First-principles data

(0001)-oriented Au2Ga2In surface in No. 194, film thickness 13.2 Å
functional: r2SCAN
electron work function: 4.19 eV

(100)-oriented Ge2MoSi2W surface in No. 12, film thickness 8.0 Å
functional: optB86b-vdW
electron work function: 4.61 eV